{"compound": "zinc-blende SiC (3C, F-43m) with 6.25% Ge substitution on the C sublattice (3.0×10²¹ dopants/cm³)", "system": "neutral dopant in a -43m configuration, repeated periodically, cell clamped at the dopant-free r2SCAN lattice", "method": "r²SCAN", "remark": "not checked against measurements", "average Ge nearest-neighbor distance [Å]": 2.155, "off-site displacement of the germanium atom [Å]": 0.00, "avg. NN bond length of the replaced host atom (undoped) [Å]": 1.887}
{"compound": "R3m phase of InGaZnO4 with germanium impurities occupying 6.25% of the zinc lattice sites (7.7×10²⁰ per cm³)", "system": "crystal with Ga and Zn in separate layers, periodic array of neutral dopants, at the undoped r2SCAN lattice, site symmetry 3m", "method": "r²SCAN", "remark": "not checked against measurements", "average Ge nearest-neighbor distance [Å]": 1.801, "shortest distance from Ge to an atom in its first coordination shell [Å]": 1.800, "largest distance from Ge to a nearest neighbor [Å]": 1.804, "off-site displacement of the germanium atom [Å]": 0.04, "avg. NN bond length of the replaced host atom (undoped) [Å]": 1.987}
{"compound": "Ge-doped GaAs (F-43m, 3.4×10²⁰ cm⁻³, 1.56% of As sites substituted)", "system": "neutral dopant in a -43m configuration, repeated periodically, cell clamped at the dopant-free r2SCAN lattice", "method": "r²SCAN", "remark": "not checked against measurements", "average Ge nearest-neighbor distance [Å]": 2.408, "off-site displacement of the germanium atom [Å]": 0.00, "avg. NN bond length of the replaced host atom (undoped) [Å]": 2.454}
{"compound": "InAs (F-43m) with Ge on 6.25% of the As sites (1.1×10²¹ cm⁻³)", "system": "periodic array of neutral dopants, at the undoped r2SCAN+rVV10 lattice, site symmetry -43m", "method": "r²SCAN", "remark": "not checked against measurements", "average Ge nearest-neighbor distance [Å]": 2.591, "off-site displacement of the germanium atom [Å]": 0.00, "avg. NN bond length of the replaced host atom (undoped) [Å]": 2.634}
{"compound": "hexagonal GaN (P63mc) in which Ge substitutes for 2.08% of the N (dopant concentration 9.2×10²⁰ cm⁻³)", "system": "neutral dopant in a 3m configuration, repeated periodically, cell clamped at the dopant-free r2SCAN lattice", "method": "r²SCAN", "remark": "not checked against measurements", "average Ge nearest-neighbor distance [Å]": 2.252, "shortest distance from Ge to an atom in its first coordination shell [Å]": 2.233, "largest distance from Ge to a nearest neighbor [Å]": 2.259, "off-site displacement of the germanium atom [Å]": 0.05, "total magnetic moment per dopant [μB]": 1, "avg. NN bond length of the replaced host atom (undoped) [Å]": 1.948}
{"compound": "heavily doped InGaZnO4 (R3m) in which 3.1×10²¹ germanium atoms per cm³ replace 25% of the indium atoms", "system": "crystal with Ga and Zn in separate layers, periodic array of neutral dopants, at the undoped r2SCAN lattice, site symmetry 3m", "method": "r²SCAN", "remark": "not checked against measurements", "average Ge nearest-neighbor distance [Å]": 1.984, "shortest distance from Ge to an atom in its first coordination shell [Å]": 1.980, "largest distance from Ge to a nearest neighbor [Å]": 1.989, "off-site displacement of the germanium atom [Å]": 0.00, "avg. NN bond length of the replaced host atom (undoped) [Å]": 2.188}
{"compound": "Ge-doped InAs (F-43m, 5.6×10²⁰ cm⁻³, 3.12% of In sites substituted)", "system": "uncharged dopants in a regular array, lattice held at its r2SCAN+rVV10 size and shape before doping, -43m symmetry at the dopant", "method": "r²SCAN", "remark": "not checked against measurements", "average Ge nearest-neighbor distance [Å]": 2.523, "off-site displacement of the germanium atom [Å]": 0.00, "avg. NN bond length of the replaced host atom (undoped) [Å]": 2.634}
{"compound": "hexagonal GaN (P63mc) in which Ge substitutes for 1.39% of the Ga (dopant concentration 6.1×10²⁰ cm⁻³)", "system": "neutral dopant in a 3m configuration, repeated periodically, cell clamped at the dopant-free r2SCAN lattice", "method": "r²SCAN", "remark": "not checked against measurements", "average Ge nearest-neighbor distance [Å]": 1.887, "shortest distance from Ge to an atom in its first coordination shell [Å]": 1.885, "largest distance from Ge to a nearest neighbor [Å]": 1.891, "off-site displacement of the germanium atom [Å]": 0.00, "avg. NN bond length of the replaced host atom (undoped) [Å]": 1.948}